DFT results

formula  space group  case  experimental value  method  result
NaCaSbTe3  Cm, monoclinic  -  -  r2SCAN+rVV10  ρ_calc 4.93 g/cm³; energy relative to the most stable decomposition products 26 meV atom⁻¹; cohesive energy per atom 3.25 eV atom⁻¹
Zr6AgAu2  Fmmm, orthorhombic  -  -  r2SCAN  ρ_calc 9.14 g/cm³; energy relative to the most stable decomposition products 7 meV atom⁻¹; cohesive energy per atom 5.21 eV atom⁻¹; total DOS at the Fermi energy 0.44 per eV per atom
CdAl3PbAs5  P1  -  -  r2SCAN  ρ_calc 5.08 g/cm³; cohesive energy per atom 3.29 eV atom⁻¹
SbSeBr  P21/m  -  SbSeBr (Pnma): density = 5.57 g/cm³ (298 K, X-ray)  r2SCAN+D4  ρ_calc 4.99 g/cm³; energy relative to the most stable decomposition products 32 meV atom⁻¹
Y8Rh3Pd21  P-6m2  -  -  r2SCAN  ρ_calc 9.87 g/cm³; energy relative to the most stable decomposition products 38 meV atom⁻¹; cohesive energy per atom 5.04 eV atom⁻¹; total DOS at the Fermi energy 0.48 per eV per atom
Ba2Sr3V3O13  P6_3/m, hexagonal  -  -  r2SCAN+U  ρ_calc 4.32 g/cm³; energy relative to the most stable decomposition products 34 meV atom⁻¹
Sc3B5O12  Pmna  -  -  r2SCAN  ρ_calc 3.76 g/cm³; energy relative to the most stable decomposition products -14 meV atom⁻¹; cohesive energy per atom 6.96 eV atom⁻¹
W2CoB2  Immm  -  -  r2SCAN  ρ_calc 14.65 g/cm³; cohesive energy per atom 7.03 eV atom⁻¹; total DOS at the Fermi energy 0.472 per eV per atom
OsBe4Ge  F-43m, cubic  -  -  r2SCAN  ρ_calc 8.64 g/cm³; energy relative to the most stable decomposition products 87 meV atom⁻¹; cohesive energy per atom 4.70 eV atom⁻¹; total DOS at the Fermi energy 0.14 per eV per atom
SrIn2O4  Pnma, orthorhombic  -  -  r2SCAN  ρ_calc 6.81 g/cm³; energy relative to the most stable decomposition products -65 meV atom⁻¹; cohesive energy per atom 4.81 eV atom⁻¹
ThC2  I4/mmm, tetragonal  no spin  ThC2 (monoclinic, C2/c): density = 9 g/cm³ (298 K), cohesive energy = 7.35 eV per atom (atomization energy from thermochemical data at 298 K)  r2SCAN  ρ_calc 9.19 g/cm³; cohesive energy per atom 7.41 eV atom⁻¹; total DOS at the Fermi energy 0.433 per eV per atom
BaRhAl4  Pmma  -  -  r2SCAN  ρ_calc 4.47 g/cm³; energy relative to the most stable decomposition products 14 meV atom⁻¹; cohesive energy per atom 4.22 eV atom⁻¹; total DOS at the Fermi energy 0.32 per eV per atom
NdYB2N4  P1, triclinic  -  -  r2SCAN  ρ_calc 5.52 g/cm³; energy relative to the most stable decomposition products 15 meV atom⁻¹
BiRh2Te3  P-3m1  -  -  r2SCAN+D4  ρ_calc 9.00 g/cm³; energy relative to the most stable decomposition products 60 meV atom⁻¹; total DOS at the Fermi energy 0.18 per eV per atom
BeGa2O4  Fd-3m, cubic  -  -  r2SCAN  ρ_calc 5.62 g/cm³; energy relative to the most stable decomposition products 99 meV atom⁻¹; cohesive energy per atom 5.22 eV atom⁻¹
Y2CoRu  Fm-3m, cubic  -  -  r2SCAN  ρ_calc 7.12 g/cm³; energy relative to the most stable decomposition products 69 meV atom⁻¹; cohesive energy per atom 5.01 eV atom⁻¹; total DOS at the Fermi energy 0.58 per eV per atom
hexagonal Co3N  -  -  Co3N (hexagonal close-packed): density = 7.92 g/cm³  r2SCAN  ρ_calc 8.19 g/cm³; energy relative to the most stable decomposition products 174 meV atom⁻¹; cohesive energy per atom 4.57 eV atom⁻¹; total DOS at the Fermi energy 0.43 per eV per atom
Nb2O5  Pmmn, orthorhombic  -  Nb2O5 (phase not stated): density = 4.47 g/cm³ (given as specific gravity), cohesive energy = 6.79 eV per atom  r2SCAN+rVV10  ρ_calc 4.53 g/cm³; energy relative to the most stable decomposition products 30 meV atom⁻¹; cohesive energy per atom 6.87 eV atom⁻¹
FeSb8(BF4)7F36  Pm, monoclinic  -  -  r2SCAN+rVV10  ρ_calc 3.77 g/cm³; energy relative to the most stable decomposition products 44 meV atom⁻¹; cohesive energy per atom 4.21 eV atom⁻¹
Na3Y4AgSe2S6  R-3m, rhombohedral  -  -  r2SCAN  ρ_calc 3.97 g/cm³; energy relative to the most stable decomposition products 30 meV atom⁻¹; cohesive energy per atom 4.78 eV atom⁻¹
chalcostibite CuSbS2  Pnma  -  density = 4.95 g/cm³ (chalcostibite)  r2SCAN+D4  ρ_calc 5.04 g/cm³; energy relative to the most stable decomposition products 3 meV atom⁻¹
In2ThI6  P2_1/c, monoclinic  -  -  r2SCAN+rVV10  ρ_calc 5.29 g/cm³; energy relative to the most stable decomposition products -3 meV atom⁻¹; cohesive energy per atom 3.25 eV atom⁻¹
AgAlF8  C2/m, monoclinic  no spin  -  r2SCAN+rVV10  ρ_calc 3.67 g/cm³; cohesive energy per atom 3.39 eV atom⁻¹
K2Zn13S14  P-4m2, tetragonal  -  -  r2SCAN  ρ_calc 3.90 g/cm³; energy relative to the most stable decomposition products 43 meV atom⁻¹; cohesive energy per atom 3.13 eV atom⁻¹
AsSeCl  P2_1/c, monoclinic  -  -  r2SCAN+rVV10  ρ_calc 3.82 g/cm³; energy relative to the most stable decomposition products 32 meV atom⁻¹; cohesive energy per atom 2.80 eV atom⁻¹
Ti2BiO  Cmmm, orthorhombic  -  -  r2SCAN  ρ_calc 6.63 g/cm³; cohesive energy per atom 5.05 eV atom⁻¹; total DOS at the Fermi energy 0.553 per eV per atom
Be3B7N7Te3  P-3, trigonal  -  -  r2SCAN  ρ_calc 3.48 g/cm³; cohesive energy per atom 5.82 eV atom⁻¹
Zn15Ni13Co2O30(OH)2  Cm, monoclinic  -  -  r2SCAN+U  ρ_calc 6.59 g/cm³; energy relative to the most stable decomposition products 90 meV atom⁻¹
Sr4CuFeO8  Cmmm  -  -  r2SCAN  ρ_calc 5.48 g/cm³; cohesive energy per atom 5.04 eV atom⁻¹; total DOS at the Fermi energy 0.084 per eV per atom
SrCa2O3  P-3m1, trigonal  -  -  r2SCAN  ρ_calc 4.02 g/cm³; energy relative to the most stable decomposition products 25 meV atom⁻¹; cohesive energy per atom 5.52 eV atom⁻¹
Zr2TeI2  P-62c, hexagonal  -  -  rev-vdW-DF2  ρ_calc 6.53 g/cm³; energy relative to the most stable decomposition products 16 meV atom⁻¹; total DOS at the Fermi energy 0.11 per eV per atom
Ba2Sr4C9  C2/m  -  -  r2SCAN  ρ_calc 4.36 g/cm³; energy relative to the most stable decomposition products 33 meV atom⁻¹; cohesive energy per atom 5.45 eV atom⁻¹